First-principles data

| crystal | symmetry | case | method | result |
|---|---|---|---|---|
| CdS | P63mc | wurtzite structure, in shear on (0001) along [1-100], other stresses relaxed | r²SCAN | relative volume change at 21% shear strain -2.3 %; relative volume change at 24.5% shear strain -3.3 %; relative volume change at 28% shear strain -4.4 %; relative volume change at 31.5% shear strain -5.7 %; relative volume change at 35% shear strain -6.9 % |
| cubic Al<sub>3</sub>Sc (scandium trialuminide) | Pm-3m | L1_2 phase, under uniaxial tensile stress along [211] | r²SCAN | relative change in volume ΔV/V<sub>0</sub> under 15% tensile strain 9.9 % |
| ZrN | Fm-3m | in shear on (110) along [001], other stresses relaxed | r²SCAN | relative volume change at 1.4% shear strain 0.0 %; relative volume change at 3.5% shear strain 0.0 %; relative volume change at 7% shear strain 0.0 %; relative volume change at 10.5% shear strain 0.0 %; relative volume change at 14% shear strain 0.0 %; relative volume change at 17.5% shear strain 0.0 % |
| Cu | Fm-3m | ordered alloy with Pb on 1 of 16 Cu sites, neutral Cu15Pb cell of symmetry Im-3m, in tension along [110], other stresses relaxed | r²SCAN | relative change in volume ΔV/V<sub>0</sub> under 10% tensile strain 1.0 % |
| MgAl2O4 | Fd-3m | spinel structure, in tension along [100], other stresses relaxed | r²SCAN | relative change in volume ΔV/V<sub>0</sub> under 15% tensile strain 5.9 % |
| trigonal Si<sub>3</sub>N<sub>4</sub> (silicon nitride) | P31c | α-Si<sub>3</sub>N<sub>4</sub>-type, tension along [2-1-10] under uniaxial stress | r²SCAN | relative change in volume ΔV/V<sub>0</sub> under 15% tensile strain 7.7 %; relative change in volume ΔV/V<sub>0</sub> under 17.5% tensile strain 8.9 %; relative change in volume ΔV/V<sub>0</sub> under 18.4% tensile strain 9.4 %; relative change in volume ΔV/V<sub>0</sub> under 18.8% tensile strain 9.6 %; relative change in volume ΔV/V<sub>0</sub> under 19.1% tensile strain 9.7 % |
| Ru | P63/mmc | ordered alloy with Pt on 1 of 16 Ru sites, neutral Ru15Pt cell of symmetry P-6m2, in tension along [0001], other stresses relaxed | r²SCAN | relative change in volume ΔV/V<sub>0</sub> under 12.5% tensile strain 7.4 %; relative change in volume ΔV/V<sub>0</sub> under 15% tensile strain 8.8 % |